Neutral v_{S} (site 3 of 4) in W2S2SeTe (P3m1, trigonal) (36-site supercell) was studied in r2SCAN+rVV10, where its total spin magnetic moment of the cell equals 0.089 Bohr magnetons and its largest atomic spin magnetic moment equals 0.019 Bohr magnetons. Bi_{Te} (site 4 of 8) in ordered Mg0.375Cd0.625Te (Pm, monoclinic) (1 of 16 replaced) was studied in DFT-PBEsol (remark: doubtful: the moment doesn't fit the electron count, so bands are partly filled on this k-mesh), where its total spin magnetic moment of the cell equals 0.527 Bohr magnetons and its largest atomic spin magnetic moment equals 0.138 Bohr magnetons. Ag_{Ca} (6-fold site) in Ca3TeO6 (P21/c, monoclinic) (1 of 12 replaced) was studied in DFT-r2SCAN, where its total spin magnetic moment of the cell equals 1 Bohr magnetons and its largest atomic spin magnetic moment equals 0.447 Bohr magnetons. Within MS1, a neutral F interstitial in Mg5Zn3O8 (F222) (32-atom cell) is found to have a total spin magnetic moment of the cell of 1 Bohr magnetons and a largest atomic spin magnetic moment of 0.629 Bohr magnetons. In_{Zn} (site 2 of 2) in BeZn4S5 (I-4m2, tetragonal) (1 of 20 replaced) was studied in r2SCAN+D3(BJ)-ATM, where its total spin magnetic moment of the cell equals 1 Bohr magnetons and its largest atomic spin magnetic moment equals 0.247 Bohr magnetons. Within DFT (LDA), Br_{O} (3-fold site) in orthorhombic CuGeO3 (1 of 18 replaced) (remark: not the ground state; doubtful: the moment doesn't fit the electron count, so bands are partly filled on this k-mesh) is found to have a total spin magnetic moment of the cell of 0.799 Bohr magnetons and a largest atomic spin magnetic moment of 0.489 Bohr magnetons. Within DFT-PBEsol, La_{Gd} (6-fold site) in Gd7RuI12 (R-3, rhombohedral) (1 of 14 replaced) (remark: doubtful) is found to have a total spin magnetic moment of the cell of 93.75 Bohr magnetons and a largest atomic spin magnetic moment of 6.993 Bohr magnetons. Rh_{Mg} in wolframite-type MgWO4 (1 of 4 replaced) was studied in PBE0, where its total spin magnetic moment of the cell equals 1 Bohr magnetons.